Computed values

According to DFT-HSE06, a Ge vacancy near the interface of HfO2 on Ge(001) (7.5 Å into the Ge from interface 1, the upper (001) face of Ge against HfO2, at a site bonded to 4 Ge) (remark: one site in one model; a nearby site is lower; a lower state of another sort isn't counted; not converged with the cell's size; this method missed its lab check; includes rebonding) has an ε$_{vert}$(0→-1) − E$_{V}$(Ge) of 0.24 eV, a reorganization energy in the final charge state, q = 0 → -1 of 0.04 eV, an ε$_{vert}$(-1→0) − E$_{V}$(Ge) of -0.04 eV, a reorganization energy in the final charge state, q = -1 → 0 of 0.24 eV and a ΔQ between the relaxed geometries of charge states 0 and -1 of 16.8 amu^½ Å.